Simulation summary

PBEsol run on Cr4GaSe8 in F-43m, on the lattice of Mo4GaSe8 finished: net moment = 0.83 μB/atom
LDA run on CuMnVF6 in P42nm finished: net moment = 0.78 μB/atom
r2SCAN run on Cd1 Mn1 Te2 in Pmn2₁ (remark: not the ground state) finished: net moment = 1.25 μB/atom
PBEsol run on CaMnSSe in Cm, -1.6% uniaxial strain along [100] finished: net moment = 0.00 μB/atom
PBE run on Cd1 Mn1 Se2 in C2/m, (010) biaxial strain, ε = -1% finished: net moment = 0.00 μB/atom
LDA run on Co1 Fe3 Ni8 in P2/m, uniaxial strain ε = +1.5% along [001] finished: net moment = 1.29 μB/atom
PBE run on Ag1 As2 Ca1 Co1 in I4̄m2, -1.5% (001) biaxial strain, out-of-plane dimension fixed finished: net moment = 0.00 μB/atom
HSE03 run on O6 Ru1 Sr2 Ta1 in P4/mmm, (001) biaxial strain, ε = +1.6% finished: net moment = 0.11 μB/atom